Ir2CuZn in P4mm, -0.75% uniaxial strain along [100] / r²SCAN / lattice constant c 7.312 Å / density 15.89 g/cm³ / mean distance to the nearest neighbour 2.621 Å / shortest distance from Cu to its first shell of neighbours 2.590 Å / longest distance from Cu to its first shell of neighbours 2.718 Å / mean transverse strain 0.314 %
Hf2SrKO6 in P4/mmm, no. 123 / GGA-PBEsol / energy of formation -2.96 eV/atom
silver tetracyanoborate (AgBC4N4) in P-43m, no. 215, uniaxial [001] strain of -3% / HISS / calculated smallest direct gap 6.741 eV
CdNiCo2N in P4/mmm, no. 123 / PET-OMat-S (machine-learned potential) / elastic constant C44 69.99 GPa / Poisson's ratio (Hill average) 0.306 / longitudinal speed of sound in a polycrystal 5.657 km/s / transverse speed of sound in a polycrystal 2.992 km/s / elastic Debye temperature 441.5 K